Task: estimate the LAK with a full core hole on r2SCAN geometries result for an O atom (neighbours Ga at 1.86 Å (which has 4 O), Ga at 1.91 Å (5 O), In at 2.14 Å (6 O); 3.73 Å from the defect) at an O vacancy (charge +2; the missing O was bonded to 1 In and 2 Ga; nearest metals Ga at 2.5 Å, In at 2.7 Å, In at 3.4 Å, Ga at 3.6 Å and Ga at 3.7 Å) in indium gallium oxide (amorphous, 1 In per 5 Ga) (1 eV broadening, energy scale calibrated to ZnO's measured peak) (remark: not checked against measurements; a learned potential made the glass; includes a lasting rearrangement of the glass).
Answer: O K-edge absorption cross section at the 1st of 3 peaks 0.92 Mb, maximum cross-section σ_max of O K-edge absorption peak 2 of 3 0.84 Mb and absolute height of the 3rd of 3 oxygen K-edge absorption peaks 0.83 Mb

Task: estimate the DFT-PBEsol result for diffusion of the interstitial O along the coincidence interface of RuAl(110) with N-terminated TiN(111) (matched at 13:21 surface cells, rotated by 11.3°, TiN strained by 1.7% and -1.2%) (remark: the same calculation in r2SCAN missed its lab check; an idealized interface; metastable, as the host can rebuild around the defect).
Answer: Em along [001] 1.41 eV, Em along [1-10] 1.41 eV, lowest activation energy for migration along the boundary minus that in the bulk 0.03 eV and migration barrier in the easiest direction minus the bulk's, plus the segregation energy -0.52 eV

Task: estimate the harmonic transition-state theory on RPBE//rev-vdW-DF2 result for bond scission in SiH3CH3* to give CH3* and SiH3* on the CoSi(100) slab terminated by Co and Si and precovered with silicon at 13.7 atoms/nm² (1.17 nm² cell) (remark: the reactant is unbound in this method, so this means little).
Answer: log10(kf/s⁻¹) at 200 °C -9.8, log10(kf/s⁻¹) at 300 °C -6.2 and log10(kf/s⁻¹) at 400 °C -3.6

Q: What does DFT-HSE06 give for a Cl_S center in galena (PbS) [Fm-3m] (with the pure elements as reservoirs) (remark: not checked against measurements)?
A: The defect formation energy with EF halfway between the VBM and CBM is -0.72 eV, the defect charge state q (EF at midgap) is 1 e and the formation energy (charge +1, Fermi level at VBM) is -1.12 eV.

Q: What does LDA on r2SCAN+rVV10 geometries give for the 6-cation-layer free-standing (0001) slab of hexagonal wurtzite ZnO (P63mc) (2×2 cell, with 1 × (O²⁻ added on the positive face and O²⁻ taken off on the negative face) per 36 Å² cell) (remark: not checked against measurements; unsure, as the film's gap is nearly or fully closed in r2SCAN+rVV10; the bare film is only metastable)?
A: The energy change relative to the bare film per pair of surface charges added (negative = favorable) is -0.065 eV.

Task: estimate the r2SCAN ΔSCF on r2SCAN+rVV10 geometries result for a V atom (in C6H14O3V; bonded to 3 O, and to Si of the surface) of the adsorbed product of the step Si-H* + VO(OiPr)3 → Si-VO(OiPr)2* + iPrOH on Si(100)-(2×1) with two H atoms per dimer, one at each end (coverage 0.85 per nm²) (remark: not checked against measurements; the product may have lower forms; less sure, as electrons probably drifted into a level that the hole pulls down; less sure for a transition metal in a compound).
Answer: core-level V 2p3/2 binding-energy shift (relative to V bonded to 4 O in gaseous VO(OiPr)3) -2.10 eV and final-state (screening) part of the V 2p3/2 shift (relative to V bonded to 4 O in gaseous VO(OiPr)3) -2.15 eV

Q: What does DFT-r2SCAN give for the Hf_Al–H_i pair in sapphire (Al2O3) (net spin 0 μB at charge 0 and 1 μB at charge -1)?
A: The mass-weighted lattice relaxation ΔQ between the 0 and -1 charge states is 1.26 amu^½ Å and the largest single-atom relaxation between charge states 0 and -1 is 0.12 Å.

Task: estimate the RPBE result for a near-interface Ge dangling bond with two Si and one Ge back-bonds at SiO2 on strain-relaxed Si0.5Ge0.5(001) (0.5 Å into the Si0.5Ge0.5 from interface 2, total charge 0, reaction: Ge• + H2O → Ge-OH + H) (remark: one path at one site in one model; the released atom ends up bonded, not free; not checked against measurements).
Answer: energy change from the isolated neutral dangling bond and gaseous H2O to the initial state 0.38 eV, apparent reaction barrier measured from the isolated neutral dangling bond and gaseous H2O 1.48 eV and ΔEFS vs. DB⁰ + H2O(g) 0.77 eV

Task: estimate the DFT-r2SCAN result for the Be_Al–Ge_Al pair in wurtzite AlN (charge 0, atom: Be with 4 N at 1.80 to 1.92 Å, part of the defect).
Answer: ground-state partial charge on beryllium from Bader analysis 1.71 e

Q: What does DFT-r2SCAN give for an In atom (bonded to 5 O; 3.62 Å from the defect) at interstitial H (charge +1; as a hydroxyl; nearest metals Ga at 2.5 Å, In at 2.6 Å, Ga at 2.6 Å, Ga at 2.7 Å and In at 2.8 Å) in indium gallium oxide (amorphous, 1 In per 1 Ga) (remark: not checked against measurements; a learned potential made the glass; includes a lasting rearrangement of the glass; without the cell's charged background, about 0.2 eV higher per unit of positive charge; with the core hole its sign may differ)?
A: The initial-state ΔBE(In 1s) vs. the In mean in the defect-free film is 0.46 eV and the In 1s binding energy shift in the initial-state approximation, relative to the same atom without the defect is 0.04 eV.

Q: What does HSE06-D3(BJ)//r2SCAN+rVV10 give for the reaction O-Zr(NEtMe)3* + N2H4 → O-Zr(NEtMe)2(NHNH2)* + HNEtMe (co-reactant's ligand exchange; following O-H* + Zr(NEtMe)4 → O-Zr(NEtMe)3* + HNEtMe; the grafted Zr is bonded to one O and one OH of the surface) on α-cristobalite SiO2(101) with 4.9 single silanols per nm² (1.63 nm² cell) (remark: not checked against measurements)?
A: The pre-reaction adsorption energy (negative = energetically favorable) is -0.88 eV and the reaction energy from separated reactants to separated products at the most favorable site found is -0.28 eV.

Q: What does rev-vdW-DF2//r2SCAN+rVV10 give for the reaction Ge2H6(g) → Ge2H5* + H* (dissociative adsorption) at the two atoms of one dimer (bare Ge and bare Ge) on otherwise Cl-covered Ge(001)-2×1 (2.56 nm² cell) (remark: r2SCAN+rVV10 missed its lab check on barriers)?
A: The activation energy from the adsorbed state is 0.63 eV, the transition state energy with respect to the isolated reactants is -0.15 eV and the activation energy of the reverse reaction is 1.38 eV.

Task: estimate the harmonic transition-state theory on rev-vdW-DF2 result for the reaction Al(CH3)(Cp)* → Al(Cp)* + CH3* on Al-terminated D023-ZrAl3(110) (remark: this method missed its lab check on barriers).
Answer: log10(kf/s⁻¹) at 200 °C 12.1, log10(kf/s⁻¹) at 300 °C 12.2, log10(kf/s⁻¹) at 400 °C 12.3 and log10 of the reverse reaction rate per site in s⁻¹ at unit coverages and 300 °C 11.0

Task: estimate the HSE06-D3(BJ)//r2SCAN+rVV10 result for the reaction Cu* + 2 Cl* + CNCH3(g) → Cu vacancy + CuCl2(CNCH3)(g) at a top Cu atom (originally bonded to 4 Cl) on CuCl2(001) slab (1.67 nm² cell) (remark: not checked against measurements; a lower magnetic state may exist; its electronic state is in doubt).
Answer: overall reaction energy per atom removed 2.37 eV

Task: estimate the r2SCAN+rVV10 result for zinc blende AlN with Ga on 4.17% of the cation sites and Lu on 4.17% of the cation sites (stress-free, one quasi-random Al44Ga2Lu2N48 cell).
Answer: average AIM (Bader) charge of Al 2.49 e, average AIM (Bader) charge of Lu 1.91 e, average AIM (Bader) charge of Ga 1.62 e and average AIM (Bader) charge of N -2.43 e

Task: estimate the ωB97X-D3(BJ) result for the activated complex through which NbBr5 and SiH2Cl2 exchange ligands in the gas phase to form NbHBr4 and SiHBrCl2 (singlet path).
Answer: absolute value of the imaginary frequency 83 cm⁻¹, internuclear distance R(Nb–Si) of the additional bond between the two reactant fragments 3.28 Å, Mayer bond order of the additional Nb–Si bond between the two reactants 0.20 and Hirshfeld partial charge summed over the first reactant's atoms 0.11 e

Task: estimate the CCSD(T)//ωB97X-D3(BJ) result for the gas-phase dissociation LaCl2(OtBu) → LaCl2 + OtBu (remark: not checked against measurements).
Answer: bond dissociation energy at 0 K 5.23 eV

Q: What does RPBE on rescaled r2SCAN geometries give for Cl hopping between interstitial positions in TiSi2 [Cmcm] (on the way Cl takes a site of Si and pushes that atom out) (remark: not checked against measurements; one hop wasn't confirmed by a DFT saddle, so a barrier may be higher; reaching this path from the most stable site may cost more)?
A: The activation barrier for 3D migration neglecting zero-point vibrational energy is 1.32 eV and the ZPE-corrected 3D migration barrier (ZPE from r2SCAN) is 1.29 eV.

Task: estimate the r2SCAN with HSE06 band edges result for a Rh_Al center in ordered Ga0.75Al0.25P [P-43m] (an ordered alloy, with the pure elements as reservoirs) (remark: not checked against measurements).
Answer: defect formation energy with EF halfway between the VBM and CBM 2.22 eV and defect charge state q (EF at midgap) -1 e

Q: What does LAK with a full core hole on r2SCAN geometries give for an O atom (neighbours In at 2.07 Å (which has 5 O), In at 2.11 Å (7 O), In at 2.27 Å (7 O), In at 2.42 Å (6 O)) in indium gallium oxide (amorphous, 2 In per 1 Ga) (defect-free, quenched sample 5, 1 eV broadening, energy scale calibrated to ZnO's measured peak) (remark: such values missed their lab check; a learned potential made the glass)?
A: The O K-edge absorption threshold (taken at a cross-section of 0.25 Mb) is 531.18 eV, the normalized first moment of the O K-edge XAS spectrum over 528–548 eV is 538.58 eV, the O K-edge XANES peak energy (peak 1 of 4) is 533.1 eV, the position of the 2nd of 4 oxygen K-edge absorption peaks is 536.6 eV, the oxygen K-edge NEXAFS peak position (3rd peak out of 4) is 538.5 eV and the energy position of peak 4 of 4 in the O K-edge X-ray absorption near-edge structure is 544.5 eV.

Q: What does r2SCAN+rVV10 give for an isolated slab with 6 metal-atom layers built from bulk ferroelectric Pca21 Hf0.5Zr0.5O2 in the (001) orientation (polar axis c, Hf and Zr in alternate planes, 1×2 cell, with 2 × (OH⁻ added on the positive face and H⁺ added on the negative face), doped with 1 Y for Hf and 1 interstitial H per 53 Å² cell, dopants in the middle layers) (remark: not checked against measurements)?
A: The solution energy, taking up bixbyite Y2O3 and H2O and giving off monoclinic HfO2 is -0.130 eV per Y.

Q: What does optB88-vdW//rev-vdW-DF2 give for the reaction TiCpCl3* → TiCl3* + (Cp)* on Al-terminated Al3Ti(110) precovered with 2.9 CH3CH(CH2)CH3 per nm² (1.4 nm² cell) (remark: the same calculation in rev-vdW-DF2 missed its lab check on clean surfaces' barriers; the barrier may be too high, as the path starts above the reactants' lowest state; the layer rearranges into a higher form than its reference, and a lower one may exist; the search may have missed a lower arrangement of the layer; the clean surface's value is doubtful)?
A: The ΔETS relative to the clean surface (gas-phase reference for both) is 1.05 eV.

Task: estimate the DFT-r2SCAN result for an extra Hf atom in amorphous W39Si23N38 (relaxed from the largest voids, mean over sites) (remark: this method missed its lab check; a learned potential made the glass; the glass settled further at some sites; other atoms move most in some hops; some hops don't start from their lowest state; an estimate, as the glass settled further at some sites; single hops understate the barrier to diffusion).
Answer: saddle-point energy of the lowest-barrier hop relative to bulk Hf -0.05 eV

Task: estimate the DFT-r2SCAN result for wurtzite ZnO doped with 4.17% Co on the cation sites (stress-free, one quasi-random Zn46Co2O48 cell) (remark: not checked against measurements).
Answer: a 3.236 Å and unit-cell edge c 5.213 Å

Q: What does TASK give for a near-interface Ge vacancy in SiO2/Ge(001) (2.0 Å into the Ge from interface 1, at a site bonded to 4 Ge) (remark: one site in one model; not converged with the cell's size; the same calculation in HSE06 missed its lab check)?
A: The trap energy ET − EV for the 0/-2 transition, referenced to the Ge valence band is 0.02 eV.

Task: estimate the r2SCAN+rVV10//rev-vdW-DF2 result for Al(CH3COCHCOCH3)Cl2 on the Al-terminated (10-11) facet of Ni2Al3 (acac: acetylacetonate) (remark: the same calculation in rev-vdW-DF2 missed its lab check on binding energies).
Answer: ΔG_ads (harmonic approximation, 200 °C, 10 Pa) -1.56 eV, ΔG_ads (harmonic approximation, 300 °C, 10 Pa) -1.24 eV and ΔG_ads (harmonic approximation, 400 °C, 10 Pa) -0.93 eV

Task: estimate the RPBE on r2SCAN+rVV10 geometries result for a shorted capacitor of tetragonal (P4mm) PbTiO3 (001) on SrO-ended SrRuO3(001) and under SrO-ended SrMoO3(001) (17 cation planes thick, ending in TiO2, cubic perovskite SrRuO3 and cubic perovskite SrMoO3 strained to fit the film, abrupt single-domain model, polarized away from the top interface) (remark: not checked against measurements; carriers spilled into the film in r2SCAN+rVV10, so barriers and fields reflect a pinned band edge, not the interface).
Answer: out-of-plane electric field Ez inside the film (negative if antiparallel to P) -3.2 MV/cm

Task: estimate the r2SCAN (VASP) result for the Au vacancy at the (111) coherent twin boundary in Au [Fm-3m].
Answer: relaxation volume Ω_rel in the bulk-like region distant from the fault -6.7 Å³

Task: estimate the r2SCAN+rVV10 result for CoCp2 adsorbed on bare Pt(111) (coverage 0.94 per nm², intact) (remark: this method missed its lab check; partly dissociated, with a bond stretched by over 18%).
Answer: adsorption energy (negative if bound) -3.06 eV

Task: estimate the DFT-HSE06 result for interstitial H near the Si3N4/Si(111) interface (0.9 Å into the amorphous Si3N4 from interface 1, bonded to 1 N at charge +1, bonded to 1 N at charge -1) (remark: one site in one model; one charge is only metastable; the H stays a proton, with its electrons on the stack's own atoms; this method missed its lab check; includes rebonding).
Answer: 1D configuration coordinate offset ΔQ, charge states +1/-1 15.0 amu^½ Å

Q: What does DFT-HSE06 give for near-interfacial O_i defect in an a-HfO2/a-InGa3Zn2O8 stack (0.1 Å into the amorphous HfO2 from interface 2, bonded to 1 Hf + 2 O at charge +2, bonded to 2 Hf + 1 In at charge -2) (remark: one site in one model)?
A: The total spin magnetisation in charge state -1 is 1 Bohr magnetons, the shortest bond distance from the O atom, to a neighbouring Hf, charge state -1 is 2.114 Å, the atomic charge of O in the intrinsic atomic orbital basis, charge state -1 is -0.65 e and the largest atomic Hirshfeld spin population, on O, charge state -1 is 0.50 Bohr magnetons.

Task: estimate the RPBE on r2SCAN+rVV10 geometries result for a tetragonal-phase (P4mm) PbTiO3 (001) capacitor with a SrO-ended SrRuO3(001) lower electrode and an Al(001) upper electrode, shorted (17 cation planes thick, ending in TiO2, cubic perovskite SrRuO3 and fcc Al strained to fit the film, abrupt single-domain model, polarized away from the top interface, reached by spontaneous reversal from the opposite polarity) (remark: not checked against measurements; an electrode reconstructed; carriers spilled into the film in r2SCAN+rVV10, so barriers and fields reflect a pinned band edge, not the interface).
Answer: out-of-plane electric field Ez inside the film (negative if antiparallel to P) 0.0 MV/cm